Computed values

PBEsol predicts that SnSiO₄ (space group Cmmm, no. 65) has a static dielectric constant of 12.8.